Computed values

formula; system; functional; remark; result
all-amorphous HfO2-on-In3GaZn2O8 stack; "Hf atom (bonded to 7 O at 2.03 to 2.22 Å; 2.1 Å from the defect's centre; 6.1 Å into the amorphous HfO2 from the interface) at an O vacancy (charge +2; 4.4 Å into the amorphous HfO2 from the interface) in a stack"; r2SCAN ΔSCF on HSE06 geometries; "atoms' shifts narrowly missed their lab check; one small model of the interface; includes a wider rearrangement of the stack; atoms move off their sites; the defect has rebonded away from its first site; the frozen core made Hf's shifts 21% too large in test molecules"; core-level Hf 4f binding-energy shift (relative to the mean line inside the amorphous HfO2 without the defect) 0.25 eV
β-Si3N4(0001) with 6.0 NH2 and 6.0 NH per nm²; "Ru atom (in C5H5Ru; bonded to 5 C, and to 2 N of the surface) of the adsorbed product of the step N-H* + RuCp2 → N-Ru(C5H5)* + CpH, coverage 0.67 per nm²"; r2SCAN ΔSCF on r2SCAN+rVV10 geometries; "not checked against measurements; the product may have lower forms; less sure for a transition metal in a compound"; "core-level Ru 3d5/2 binding-energy shift (relative to Ru bonded to 10 C in gaseous RuCp2) -1.42 eV; initial-state part of the Ru 3d5/2 shift (relative to Ru bonded to 10 C in gaseous RuCp2) -0.46 eV; final-state (screening) part of the Ru 3d5/2 shift (relative to Ru bonded to 10 C in gaseous RuCp2) -0.96 eV"
reaction Co(EtCp)2* → Co(cyclo[C(CHCH3)CHCHCHCH])(EtCp)* + H* on Si-terminated CoSi2(111); -; optB88-vdW//rev-vdW-DF2; "the same calculation in rev-vdW-DF2 missed its lab check; the barrier may be too low, as DFT didn't follow the whole path"; "activation barrier from the adsorbed reactant 1.38 eV; energy of the transition state relative to the gas-phase reactant -0.57 eV"
O adatom on hcp Ru(10-10), one per simulation cell; as-cut d12 = 0.78 Å, 92 Å² surface cell; r²SCAN; not checked against measurements; "fraction of reflected electrons that keep their in-plane wavevector 0.73; fraction of electrons reflected into another band 0.56"